Calculated properties

Within revPBE, a (111)-oriented film of strontium difluoride (about 10 Å thick) is found to have a valence band maximum below the vacuum level of 7.6 eV.